According to PBEsol, wurtzite-structure Al₀.₆₇Sc₀.₃₃N containing 2.08 at.% magnesium and 2.08 at.% titanium relative to total cations (0 GPa, Al₃₀Sc₁₆TiMgN₄₈ quasirandom supercell, single configuration) (remark: not checked against measurements) has an a-axis length of 3.282 angstrom and a unit-cell parameter c of 4.961 angstrom.
According to r2SCAN on r2SCAN+rVV10 geometries, a surface O atom (bonded to H and 2 Al, and to Hf of the adsorbate; donating an H bond to O; 1.4 Å below the adsorbate-free surface's top heavy atom) beside intact adsorbed HfCl4 on amorphous Al₂O₃ bearing 7.2 OH groups per square nanometer (surface coverage 0.90 nm⁻²) (remark: one small patch, and a learned potential made the glass; the surface is metastable, as it has a lower form; a bond of the surface opens) has a Bader effective charge of oxygen in the ground state of -1.54 e and a Bader charge on core-ionised O, counting the hole's positive charge of -0.95 e.
At the r2SCAN on r2SCAN+rVV10 geometries level, the adsorbed product of the step N-H* + Hf(NEtMe)4 → N-Hf(NEtMe)3* + HNEtMe on α-cristobalite SiO₂(101) with a surface NH₂ density of 4.9 nm⁻² (surface coverage 0.61 nm⁻²) (remark: one of several forms of this termination; the surface is metastable, as it has a lower form; the product may have lower forms) shows an adsorbate-induced VL shift vs. the surface before adsorption of 0.37 eV.
According to r2SCAN, substitutional N at the O site in a-InGaZnO with In:Ga:Zn = 1:1:4 (O site, originally CN = 3 with r(O–Ga) = 1.85, 1.85 Å and r(O–Zn) = 1.92 Å, EC − EF = 0, w.r.t. ½N₂ and ½O₂) (remark: a learned potential made the glass; not checked against measurements, and a related check on crystals missed; a single hole may be bound too weakly; one site in one model) has a formation energy of the defect in the 0 charge state of 4.38 eV.
At the r2SCAN-D4//ωB97X-D3(BJ) level, gaseous MoO2Cl(OH) (name: chloro(hydroxo)dioxomolybdenum) (remark: not checked against measurements) shows a vertical ionization potential of 11.37 eV, an adiabatic ionisation energy of 11.03 eV, an EA_v of 0.79 eV, an EA_ad of 1.91 eV and a vertical photodetachment energy of the anion of 2.65 eV.
According to HSE06-D3//r2SCAN+rVV10, pyrrole adsorbed on hydroxylated anatase TiO2(001), with 4.7 terminal OH per nm² (associative (non-dissociative) adsorption at 0.78 nm⁻²) (remark: not checked against measurements; the real surface's reconstruction is left out) has an E_ads (negative for stable adsorption) of -0.76 eV.
At the rev-vdW-DF2 level, the surface reaction AlCl₂_ads → AlCl_ads + Cl_ads on single-crystal Mo(110) (remark: this method missed its lab check) shows a forward barrier Ea,fwd, referenced to the adsorbed reactant of 0.02 eV.
According to LAK on r2SCAN geometries, an In atom (bonded to 5 O; 3.24 Å from the defect) at interstitial H (charge -1; as a hydroxyl; nearest metals Zn at 2.4 Å, In at 2.6 Å, In at 2.6 Å, Zn at 2.8 Å and In at 3.2 Å) in amorphous InGaZnO4 (remark: such values missed their lab check, which had only other elements; a learned potential made the glass; it may ionize in a larger cell; metals trap two of the electrons, and in HSE06 such forms are almost never as stable as charge +1; includes a lasting rearrangement of the glass) has a QCC C_Q for In-115 of 89 MHz.
At the r2SCAN+rVV10 level, an adatom of Bi on free-standing pentagonal monolayer PdSe₂ (remark: such values missed their lab check) shows a (+/0) charge transition level above the VBM of 0.24 eV, a (+/0) charge transition level below the CBM of 1.37 eV, a CTL (+1/0) w.r.t. vacuum of -5.37 eV, a (0/−) charge transition level above the VBM of 1.38 eV, a (0/−) charge transition level below the CBM of 0.23 eV and a CTL (0/-1) w.r.t. vacuum of -4.24 eV.
At the PBEsol level, the polar Pca2₁ phase of Hf₀.₅Zr₀.₅O₂ with 6.25 cat.% Gd and compensating vacancies on 1.56% of O sites (no applied stress, Hf₁₅Zr₁₅Gd₂O₆₃ quasirandom supercell (one configuration), homogeneous reversal via polar-spacer layer interchange) (remark: the same calculation in r2SCAN+rVV10 missed its lab check; real films switch at far lower fields) shows an intrinsic coercive field for forward switching, from the steepest slope of the energy path of 10.3 MV/cm and an intrinsic coercive field from max. dE/dP along the path, backward switching of 7.5 MV/cm.
According to harmonic transition-state theory on r2SCAN+rVV10//rev-vdW-DF2, CHCCH* → CHC* + CH* on Si-terminated TaSi₂(10-12) (remark: the same calculation in rev-vdW-DF2 missed its lab check on barriers; the surface itself rearranges) has a log₁₀ of the forward rate constant kf (s⁻¹) at 200 °C of 0.9, a log₁₀ of the forward rate constant kf (s⁻¹) at 300 °C of 3.0, a log₁₀ of the forward rate constant kf (s⁻¹) at 400 °C of 4.5 and a log10 kb (s⁻¹ per site, unit coverages) at 300 °C of 0.1.
At the RPBE + harmonic transition-state theory on rescaled rev-vdW-DF2 geometries and vibrations level, oxygen ingress at the θ-CuAl₂(001) surface with Al termination (initial state: most stable surface site, final state: most stable subsurface site down to 2.15 Å, moving atom: the most weakly adsorbed of 7 O per cell (9.6 nm⁻²), others remain adsorbed) (remark: not checked against measurements; the layer reconstructs the surface, and other reconstructions may be lower; a whole plane shifted sideways, so it may depend on the slab's size) shows a base-10 logarithm of the rate constant in s⁻¹ at 200 °C of 7.2, a base-10 logarithm of the rate constant in s⁻¹ at 300 °C of 8.2 and a base-10 logarithm of the rate constant in s⁻¹ at 400 °C of 9.0.
At the r2SCAN level, TiN (titanium mononitride) (Fm-3m) (under (111)[-1-12] shear, all other stress components relaxed) (remark: past the first instability in r2SCAN) shows a shear stress based on instantaneous area at a shear strain γ of 17.5% of 28.4 GPa, a shear stress based on instantaneous area at a shear strain γ of 21% of 30.4 GPa, a shear stress based on instantaneous area at a shear strain γ of 24.5% of 31.0 GPa and a shear stress based on instantaneous area at a shear strain γ of 28% of 30.2 GPa.
According to vdW-DF2, H₂S on the bare copper (100) surface (associative (non-dissociative) adsorption at 0.99 nm⁻²) (remark: the same calculation in r2SCAN+rVV10 missed its lab check) has an E_ads (negative for stable adsorption) of -0.33 eV.
According to ωB97M-V without VV10//ωB97X-D3(BJ), gaseous GeCl2(CO) (name: carbonyldichlorogermanium) has a dipole moment μ of 2.72 D.
According to optB88-vdW//rev-vdW-DF2, the reaction Ru(C6H6)(chd)(g) + 24 H2O(g) → Ru(s) + 12 CO2(g) + 31 H2(g) (chd: 1,3-cyclohexadiene) (remark: this method missed its lab check, putting depositions too far uphill) has a ΔE_rxn (electronic) of 8.73 eV, a ΔG_rxn (200 °C, each gas at 1 bar) of -5.87 eV, a ΔG_rxn (300 °C, each gas at 1 bar) of -7.77 eV and a ΔG_rxn (400 °C, each gas at 1 bar) of -9.77 eV.
At the PBEsol + dilute-defect thermodynamics level, a Si_{Pt} center in Pt₂Si (diplatinum silicide) (I4/mmm) (remark: not checked against measurements) shows an E_f^eff (300 °C, stoichiometric) of 2.75 eV, an apparent activation energy of defect formation at 300 °C for a 0.2 at.% Pt excess of 4.69 eV and an apparent activation energy of defect formation at 300 °C for a 0.2 at.% Si excess of 0.00 eV.
According to rev-vdW-DF2//r2SCAN+rVV10, GaMe3 adsorbed on fluorinated bixbyite In2O3(111), with 10.1 F per nm² (coverage 0.56 per nm², reacted: split into GaC2H6 (on F) and CH3 (on In), 1 Ga-C bond opened) (remark: not checked against measurements; one of several forms of this termination; other products may be lower) has a reactive chemisorption energy, gas-phase reference (negative = exothermic) of -2.22 eV.
At the HSE06 level, a near-interface H-decorated C_Si defect in the polar-face SiO₂/4H-SiC stack (in the 4H-SiC, 3.2 Å away from interface 1 with SiO₂, Si face (0001)) (remark: one site in one model) shows a total spin magnetization in charge state -1 of 0.00 Bohr magnetons.
According to r2SCAN+rVV10, rock salt Al0.75Sc0.25N with Mg on 18.8% of the cation sites and compensating vacancies on 6.25% of the N sites (stress-free, one quasi-random Al27Sc12Mg9N45 cell) has a volume per cation of 18.99 Å^3.
At the HSE06 on r2SCAN geometries level, a Zn atom (bonded to 4 O at 1.91 to 2.07 Å) in a-InGaZnO (In:Ga:Zn = 5:1:3) (quenched structure 4, no defects) (remark: such values missed their lab check; a learned potential made the glass) shows a nuclear quadrupole coupling constant C_Q of ⁶⁷Zn of 18.2 MHz.
According to HSE06, tetragonal (P42/nmc) ZrO2 with Si on 6.25% of the cation sites and Sn on 6.25% of the cation sites (stress-free, one quasi-random Zr28Si2Sn2O64 cell) (remark: not checked against measurements; the tetragonal cell is distorted, and is tetragonal only on average; the cell is held, and may deform if free) has a one third of the trace of the optical dielectric tensor of 4.57.
At the r2SCAN level, an O atom (bonded to 2 In and 2 Zn; 3.66 Å from the defect) at an O vacancy holding one H (charge +1; as H on metal; the missing O was bonded to 2 In and 2 Zn; nearest metals Zn at 2.0 Å, In at 2.3 Å, Zn at 2.4 Å, In at 2.5 Å and Zn at 2.9 Å) in a-InGaZnO (In:Ga:Zn = 5:1:6) (remark: such values missed their lab check; a learned potential made the glass) shows a ¹⁷O quadrupolar coupling constant C_Q of 1.64 MHz and an electric-field-gradient (EFG) asymmetry η of 0.74.
According to r2SCAN-D4/SMD//B3LYP-D4, the cleavage of the Ge–H bond in the Ge(SiH₃)₃–H cluster model of SiGe by HF₂⁻ in aqueous solution (1 M etchant, +3 explicit H2O, direct reaction, no adduct formed) (remark: this method missed its lab check) has a G(reactant complex) − G(separated reactants) at 25 °C of 29.6 kJ mol⁻¹, a G(TS) − ΣG(isolated reactants) at 25 °C for Ge–F formation and Ge–H scission with H transfer of 127.0 kJ mol⁻¹ and a Gibbs free energy of the product complex relative to the separated reactants at 25 °C of 26.4 kJ mol⁻¹.